Calculated properties

With DFT-PBEsol, we obtain for Hf2NbSi2Ge (Cmmm) (remark: without LO-TO splitting) an ω_max(Γ) of 355 cm^-1. Calculations on Li2GeCl4 (I4/mmm) with BEEF-vdW yield a m_e* of 0.31 m₀. Calculations on Zn8SeTe7 (Pmm2) with DFT (LDA) yield a m_e* of 0.08 m₀. With MACE-MPA-0+D3(BJ) (machine-learned potential), we obtain for CClF3 (Cmc2_1, #36) (under an applied pressure of 6 GPa) a volume of 12.7 Å³ per atom.